First-principles data

L12 TiCo3 (Pm-3m, #221) / DFT-PBE / largest atomic moment 1.12 μB / magnetisation 0.67 T / size of the spin polarisation at Fermi level 84 % / lead of parallel spins over the best other order 16 meV per magnetic atom
Ba3Th3Sb2As4 (P-3m1, #164) / r2SCAN+rVV10 / density 6.83 g/cm³ / energy above competing phases 16 meV/atom / cohesive energy 5.10 eV/atom
BaGa3Sn (I4mm) / DFT-r2SCAN / width of the hyperbolic range of photon energy 0.00 eV / chroma C* 3 / lightness L* 81 / redness a* 1 / yellowness b* -3 / least plasma energy over polarisations 1.98 eV
InAlS3 (P2_1, #4) / HSE06+D3 / computed band gap 3.2 eV
Au5Sn (R32, #155) / DFT-r2SCAN / magnetic moment 0.0 μB per atom
BaCuAg (Pmma, #51) / DFT-r2SCAN / formation energy -0.1 eV per atom
Ba2MgCl6 (C2/m, #12) / time-dependent LDA / main peak of electron energy loss by TDDFT 23.5 eV
Tl2In2V2O7 (P-3m1, #164) / r2SCAN+rVV10 / volume 17 Å³ per atom
KH3F4 (R3, #146) / DFT-r2SCAN (remark: without LO-TO splitting) / highest zone-center phonon 3010 cm⁻¹
KCu3S3 (P-62m) / DFT-r2SCAN / volume 28 Å³ per atom
Ru2AlSi (Fm-3m) / DFT-r2SCAN / resistivity at 300 K of a square wire 8 nm wide in r2SCAN 14.5 μΩ cm
LiTaMnAs (F-43m, #216) / DFT-r2SCAN / volume 13 Å³ per atom